crystal	case	method	remark	core-level C 1s binding-energy shift (relative to C bonded to 2 H, C and Ru in gaseous Ru(EtCp)(dmpd)) [eV]
hydroxylated α-cristobalite SiO2(101) (single silanols, 4.9 OH/nm²)	C atom (in a molecule with no bond to the surface; bonded to 2 H, C and Ru; one of 2 alike) of intact adsorbed (2,4-dimethylpentadienyl)(ethylcyclopentadienyl)ruthenium, 0.61 nm⁻² coverage	PBEsol ΔSCF on r2SCAN+rVV10 geometries	not checked against measurements	0.07